First-principles data

With the study of adsorption in the RPA (on RPBE's orbitals and r2SCAN+rVV10's structures), we obtain for the (110) surface of MgGeAs2 [I-42d] (sites: 1) an adsorption energy ΔE_ads of H at the random-phase approximation (RPA) level of 0.19 eV. Calculations on a Pr3Ru2Ge2(001) slab [Pbcm] with RPA, on RPBE's structures yield an adsorption energy ΔE_ads of H at the random-phase approximation (RPA) level of -1.08 eV. Calculations on the (100) surface of ZrIrAl [Amm2] (sites: 1) with RPA, on RPBE's structures yield an adsorption energy ΔE_ads of H at the random-phase approximation (RPA) level of -0.64 eV. With RPA, on RPBE's structures, we obtain for a HfRuGa(10-11) slab [P-62m] (sites: 1) an adsorption energy ΔE_ads of H at the random-phase approximation (RPA) level of -0.94 eV. Calculations on an α-NaFeO2-type SrHfN2(10-14) slab [R-3m] (sites: 1) with the study of adsorption in the RPA (on RPBE's orbitals and r2SCAN+rVV10's structures) yield an adsorption energy ΔE_ads of H at the random-phase approximation (RPA) level of 0.01 eV. Calculations on a L12 Pt3Ga(111) slab with RPA, on RPBE's structures yield an adsorption energy ΔE_ads of H at the random-phase approximation (RPA) level of -0.63 eV, a RPA adsorption energy of CO of -1.42 eV and an adsorption energy difference (H minus CO) in the random phase approximation of 0.79 eV. With RPA, on RPBE's structures, we obtain for a NiRh2InB(100) slab [P4/mmm] (sites: 2) an adsorption energy ΔE_ads of H at the random-phase approximation (RPA) level of -0.47 eV, a RPA adsorption energy of CO of -1.34 eV and an adsorption energy difference (H minus CO) in the random phase approximation of 0.87 eV. With RPA, on RPBE's structures, we obtain for an A15 Zr3Hg(100) slab (sites: 1) an adsorption energy ΔE_ads of H at the random-phase approximation (RPA) level of -1.06 eV.